zirconium molybdenum nitride (ZrMoN) [P-62m] by r2SCAN => total magnetic moment per atom 0.00 μ_B/atom
Cd5OS4 [I-4] by r2SCAN => total magnetic moment per atom 0.00 μ_B/atom
iron cobalt germanide (FeCo3Ge) [P213] by r2SCAN => total magnetic moment per atom 1.55 μ_B/atom
Ti5CN4 [C2/m] by r2SCAN => total magnetic moment per atom 0.00 μ_B/atom
Ba3Sr4O7 [Immm] by HSE06 => total magnetic moment per atom 0.00 μ_B/atom
zinc pyroarsenate (Zn2As2O7) [C2/c] by r2SCAN => total magnetic moment per atom 0.00 μ_B/atom
yttrium cobalt gallium carbide (YCo2GaC) [Cmcm] by r2SCAN => total magnetic moment per atom 0.00 μ_B/atom
bismuth iron telluride (Bi2FeTe4) [Pnma] by r2SCAN => total magnetic moment per atom 0.00 μ_B/atom